Simulation summary

1. trigonal MoTi$_2$Se$_2$Te$_4$ (P3m1, trigonal): r²SCAN+rVV10 mean density of states in a window of roughly ±0.2 eV centred on E$_F$ 0.245 states/eV per atom
2. hexagonal vanadium ditelluride (P$\bar{6}$m2, hexagonal): DFT (LDA) mean density of states in a window of roughly ±0.2 eV centred on E$_F$ 0.529 states/eV per atom, degree of spin polarisation around E$_F$ -16.00 %, maximum spin magnetic moment on a single atom 0.800 μ_B
3. monoclinic ordered In$_{0.8}$Al$_{0.2}$P$_{0.4}$Sb$_{0.6}$ (C2, monoclinic): DFT-r2SCAN mean density of states in a window of roughly ±0.2 eV centred on E$_F$ 0.382 states/eV per atom
4. L12 PtFe$_3$ (Pm$\bar{3}$m, cubic), uniaxial [110] strain of +1.5%: DFT-r2SCAN (remark: doubtful: the cells may differ in a second way, such as a distortion that only some of them made, so their differences needn't come from the stated change) mean density of states in a window of roughly ±0.2 eV centred on E$_F$ 0.675 states/eV per atom
5. trigonal PbGeSi (P$\bar{3}$m1, trigonal), (0001) in-plane biaxial strain of +2.4%, no out-of-plane cell relaxation: DFT-PBEsol mean density of states in a window of roughly ±0.2 eV centred on E$_F$ 0.532 states/eV per atom, strain energy 9.852 meV per atom, average in-plane stress (tensile positive) 2.469 GPa
6. D019 SnTi$_3$, uniaxial [0001] strain of +0.75%: DFT-PBEsol (remark: doubtful: the average over energy may be far from the value at the Fermi level itself, and can even change the other way) mean density of states in a window of roughly ±0.2 eV centred on E$_F$ 1.078 states/eV per atom
7. WPt4 (I4/m): DFT (LDA) mean density of states in a window of roughly ±0.2 eV centred on E$_F$ 0.856 states/eV per atom
8. Bi2Te3-type indium(III) telluride (R$\bar{3}$m, rhombohedral), pressurized to 2 GPa: HISS+SOC mean density of states in a window of roughly ±0.2 eV centred on E$_F$ 0.175 states/eV per atom
9. tetragonal CrCa$_2$O$_4$ (I4/mmm, tetragonal), applied [110]–[001] shear of +3%: optPBE-vdW mean density of states in a window of roughly ±0.2 eV centred on E$_F$ 0.371 states/eV per atom, degree of spin polarisation around E$_F$ 90.83 %, maximum spin magnetic moment on a single atom 1.783 μ_B, strain energy 2.815 meV per atom, shear stress 2.519 GPa
10. rhombohedral In$_5$N$_2$As$_3$ (R3m, rhombohedral): DFT-r2SCAN mean density of states in a window of roughly ±0.2 eV centred on E$_F$ 0.091 states/eV per atom
11. tetragonal RuV$_7$ (I4/mmm, tetragonal), uniaxial [001] strain of -1.5%: DFT-r2SCAN mean density of states in a window of roughly ±0.2 eV centred on E$_F$ 1.058 states/eV per atom, strain energy 2.104 meV per atom, σ (uniaxial, tension positive) -3.448 GPa
12. cubic CdFe$_3$ (Pm$\bar{3}$n, cubic): DFT-PBEsol mean density of states in a window of roughly ±0.2 eV centred on E$_F$ 0.942 states/eV per atom, degree of spin polarisation around E$_F$ -60.62 %, maximum spin magnetic moment on a single atom 2.426 μ_B